Calculated properties

Sb substituting for In in free-standing monolayer InSe
functional: dielectric-dependent range-separated hybrid r2SCAN
remark: such values missed their lab check
transition level above valence band (0/-1): 2.74 eV
transition level below conduction band (0/-1): 0.43 eV
transition level relative to the vacuum level (0/-1): -4.20 eV
transition level above valence band (-1/-2): 3.34 eV
transition level below conduction band (-1/-2): -0.16 eV
transition level relative to the vacuum level (-1/-2): -3.60 eV

decomposition of surface-bound SiHF2 to surface-bound SiF2 and hydrogen adatom on Rh(211)
functional: harmonic transition-state theory on RPBE//rev-vdW-DF2
remark: the saddle is mainly another motion than the bond's breaking
log10 of the forward rate constant in s⁻¹ (200 °C): 12.1
log10 of the forward rate constant in s⁻¹ (300 °C): 12.1
log10 of the forward rate constant in s⁻¹ (400 °C): 12.1
log10 of the backward rate constant in s⁻¹ (300 °C, per site at unit coverages): 2.3